compound & space group & system & functional & remark & result \\
\hline
wurtzite GaP & #186 & valence-band holes & PBEsol on HSE06 bands + spin-orbit coupling & - & conductivity mass at 300 K (a) 0.59 m_e; conductivity mass at 300 K (c) 0.91 m_e \\
rhombohedral LiNbO$_{3}$ & #161 & valence-band holes & PBEsol on HSE06 bands + spin-orbit coupling & The power factor isn't converged with the carriers' mesh of wavevectors; At their thermal speed the carriers would travel less than 0.5 nm between collisions, so transport in bands, which the calculation assumes, doesn't hold & conductivity mass at 300 K (a) 2.5 m_e; conductivity mass at 300 K (c) 5.3 m_e \\
paraguanajuatite (Bi$_{2}$Se$_{3}$) & - & conduction electrons & PBEsol on HSE06 bands + spin-orbit coupling & The mobility isn't shown to be converged with the carriers' mesh of wavevectors & conductivity mass at 300 K (a) 0.11 m_e; conductivity mass at 300 K (c) 0.34 m_e \\
rhombohedral AlF$_{3}$ & - & valence-band holes & PBEsol on HSE06 bands + spin-orbit coupling & At their thermal speed the carriers would travel less than 0.5 nm between collisions, so transport in bands, which the calculation assumes, doesn't hold & conductivity mass at 300 K (a) 7.0 m_e; conductivity mass at 300 K (c) 4.0 m_e \\
ilmenite-type CaO$_{3}$Sn & - & valence-band holes & PBEsol on HSE06 bands & The power factor isn't converged with the carriers' mesh of wavevectors; At their thermal speed the carriers would travel less than 0.5 nm between collisions, so transport in bands, which the calculation assumes, doesn't hold & conductivity mass at 300 K (a) 3.3 m_e; conductivity mass at 300 K (c) 5.4 m_e \\
polar orthorhombic O$_{2}$Zr & - & valence-band holes & PBEsol on HSE06 bands + spin-orbit coupling & - & conductivity mass at 300 K (a) 1.1 m_e; conductivity mass at 300 K (b) 6.8 m_e; conductivity mass at 300 K (c) 2.4 m_e \\
h-BN & #194 & valence-band holes & PBEsol on HSE06 bands & - & conductivity mass at 300 K (a) 1.2 m_e; conductivity mass at 300 K (c) 4.8 m_e \\
2H-MoSe2 & P63/mmc & holes & PBEsol on HSE06 bands & - & conductivity mass at 300 K (a) 0.79 m_e; conductivity mass at 300 K (c) 1.1 m_e \\
HfO$_{2}$ & #29 & valence-band holes & PBEsol on HSE06 bands + spin-orbit coupling & - & conductivity mass at 300 K (a) 1.1 m_e; conductivity mass at 300 K (b) 5.5 m_e; conductivity mass at 300 K (c) 2.6 m_e \\
PtS & #131 & conduction electrons & PBEsol on HSE06 bands + spin-orbit coupling & Along at least one direction, the mobility isn't converged & conductivity mass at 300 K (a) 0.48 m_e; conductivity mass at 300 K (c) 0.24 m_e \\
rutile O$_{2}$Sn & - & valence-band holes & PBEsol on HSE06 bands & - & conductivity mass at 300 K (a) 1.4 m_e; conductivity mass at 300 K (c) 1.9 m_e \\
ordered Cd$_{0.5}$Zn$_{0.5}$Te & #115 & valence-band holes & PBEsol on HSE06 bands + spin-orbit coupling & - & conductivity mass at 300 K (a) 0.45 m_e; conductivity mass at 300 K (c) 0.59 m_e \\
α-Al$_{2}$O$_{3}$ & #167 & valence-band holes & PBEsol on HSE06 bands + spin-orbit coupling & - & conductivity mass at 300 K (a) 4.4 m_e; conductivity mass at 300 K (c) 2.5 m_e \\
2H-Si & - & valence-band holes & PBEsol on HSE06 bands + spin-orbit coupling & - & conductivity mass at 300 K (a) 0.39 m_e; conductivity mass at 300 K (c) 0.58 m_e \\
tetragonal PbTiO3 & P4mm & holes & PBEsol on HSE06 bands + spin-orbit coupling & - & conductivity mass at 300 K 0.58 m_e; density of states mass of all valleys at 300 K 1.0 m_e; effective density of states at 300 K 2.6 ×10¹⁹ per cm³; modelled Seebeck coefficient at 1e18 per cm3 at 300 K 440 μV/K; electronic permittivity 5.60; static permittivity 41.9 \\
wurtzite MgTe & - & valence-band holes & PBEsol on HSE06 bands + spin-orbit coupling & - & conductivity mass at 300 K (a) 1.2 m_e; conductivity mass at 300 K (c) 0.97 m_e \\
geikielite (MgO$_{3}$Ti) & #148 & valence-band holes & PBEsol on HSE06 bands + spin-orbit coupling & At their thermal speed the carriers would travel less than 0.5 nm between collisions, so transport in bands, which the calculation assumes, doesn't hold & conductivity mass at 300 K (a) 3.6 m_e; conductivity mass at 300 K (c) 4.5 m_e \\
GeS$_{2}$ & #122 & valence-band holes & PBEsol on HSE06 bands + spin-orbit coupling & The power factor isn't converged with the carriers' mesh of wavevectors & conductivity mass at 300 K (a) 1.3 m_e; conductivity mass at 300 K (c) 0.69 m_e \\
scheelite SrWO4 & I41/a & holes & PBEsol on HSE06 bands + spin-orbit coupling & The power factor isn't converged with the carriers' mesh of wavevectors; At their thermal speed the carriers would travel less than 0.5 nm between collisions, so transport in bands, which the calculation assumes, doesn't hold & conductivity mass at 300 K (a) 2.8 m_e; conductivity mass at 300 K (c) 10 m_e \\
chalcopyrite MgP$_{2}$Si & - & valence-band holes & PBEsol on HSE06 bands + spin-orbit coupling & - & conductivity mass at 300 K (a) 0.65 m_e; conductivity mass at 300 K (c) 0.37 m_e \\
hexagonal Li$_{2}$O$_{2}$ & #194 & conduction electrons & PBEsol on HSE06 bands & - & conductivity mass at 300 K (a) 2.6 m_e; conductivity mass at 300 K (c) 0.38 m_e \\
Bi2O2Se & I4/mmm & electrons & PBEsol on HSE06 bands + spin-orbit coupling & The power factor isn't converged with the carriers' mesh of wavevectors & conductivity mass at 300 K (a) 0.15 m_e; conductivity mass at 300 K (c) 0.52 m_e \\
GeO$_{3}$Zn ilmenite & - & valence-band holes & PBEsol on HSE06 bands & The mobility isn't shown to be converged with the carriers' mesh of wavevectors; At their thermal speed the carriers would travel less than 0.5 nm between collisions, so transport in bands, which the calculation assumes, doesn't hold & conductivity mass at 300 K (a) 4.5 m_e; conductivity mass at 300 K (c) 1.8 m_e \\
ordered In$_{0.5}$Al$_{0.5}$N & #26 & valence-band holes & PBEsol on HSE06 bands + spin-orbit coupling & - & conductivity mass at 300 K (a) 0.47 m_e; conductivity mass at 300 K (b) 4.5 m_e; conductivity mass at 300 K (c) 3.0 m_e \\
hexagonal HgO & - & conduction electrons & PBEsol on HSE06 bands + spin-orbit coupling & - & conductivity mass at 300 K (a) 2.2 m_e; conductivity mass at 300 K (c) 0.56 m_e \\
InS & Pnnm & holes & PBEsol on HSE06 bands & The mobility isn't shown to be converged with the carriers' mesh of wavevectors & conductivity mass at 300 K (a) 0.36 m_e; conductivity mass at 300 K (b) 1.2 m_e; conductivity mass at 300 K (c) 0.68 m_e \\
2H-YCuO2 & P63/mmc & electrons & PBEsol on HSE06 bands & - & conductivity mass at 300 K (a) 0.73 m_e; conductivity mass at 300 K (c) 0.94 m_e \\
CuAu-ordered GaAs$_{0.5}$P$_{0.5}$ & - & conduction electrons & PBEsol on HSE06 bands & - & conductivity mass at 300 K (a) 0.48 m_e; conductivity mass at 300 K (c) 0.24 m_e \\